Calculated properties

Q: What does DFT-r2SCAN give for PdPaP2 (No. 139)?
A: The mean net atomic charge of Pa from Bader analysis is 1.89 e, the mean net atomic charge of Pd from Bader analysis is -0.24 e and the mean net atomic charge of P from Bader analysis is -0.82 e.

Task: estimate the r²SCAN+rVV10 shifted to the HSE06 gap result for Rb4H3Cl (No. 65).
Answer: long-wavelength limit of the optical refractive index n∞ 1.59, electronic part of the relative permittivity (εel) 2.53, index of refraction at 589 nm 1.63, optical anisotropy Δn in the long-wavelength limit 0.002, refractive-index anisotropy at 589 nm 0.003 and Abbe value 21

Q: What does DFT-r2SCAN give for NbCuIn (I4mm)?
A: The mean Nb Bader volume is 16.6 Å^3, the mean Cu Bader volume is 14.6 Å^3 and the mean In Bader volume is 19.1 Å^3.

Q: What does DFT-HSE06 give for Co2BaSi2 (No. 139)?
A: The calculated bandgap is 0.00 eV.

Q: What does DFT-HSE06 give for K2AmF7 (C2/c)?
A: The calculated smallest direct band-gap energy Eg,dir is 2.38 eV.

Task: estimate the DFT-HSE06 result for hexagonal PuH3 (P63/mmc).
Answer: calculated bandgap 1.08 eV

Q: What does DFT-r2SCAN give for GaCo3Ge2 (No. 191)?
A: The volume per atom is 13.7 Å³/atom.

Q: What does r²SCAN+rVV10 give for C14H24Cl12MnN8Nb6 (No. 225)?
A: The formation energy from the elements is -0.50 eV atom⁻¹.

Q: What does DFT-HSE06 give for OsLi3Br8 (No. 21)?
A: The calculated smallest direct band-gap energy Eg,dir is 0.81 eV.

Q: What does DFT-r2SCAN give for CdNi3N (No. 221)?
A: The mean net atomic charge of Ni from Bader analysis is 0.34 e, the mean net atomic charge of Cd from Bader analysis is 0.24 e and the mean net atomic charge of N from Bader analysis is -1.24 e.

Q: What does DFT-r2SCAN give for Sn3GaRh2Ca2 (No. 8)?
A: The formation energy from the elements is -0.69 eV atom⁻¹.

Task: estimate the DFT-r2SCAN result for Ga6Co5 (No. 71).
Answer: mean Co Bader volume 12.2 Å^3 and mean Ga Bader volume 12.6 Å^3